Mg3SnSe4 (I-42m, tetragonal)
functional: DFT (PBEsol)
energy of formation: -0.91 eV/atom

Ir3PtAl4 (P4/mmm, tetragonal), (110) facet, 4.1 Å thin film
functional: r2SCAN+SOC
work function: 5.02 eV

Sr2Ag2In (P4/mbm, tetragonal), (101) facet, 9.4 Å thin film
functional: HISS
density of states within about 0.2 eV of the Fermi level: 0.521 states/eV per atom

C15 LaRh2 (Fd-3m, cubic)
functional: DFT (LDA)
remark: doubtful: the average over energy may be far from the value at the Fermi level itself, and can even change the other way
density of states within about 0.4 eV of the Fermi level: 0.764 states/eV per atom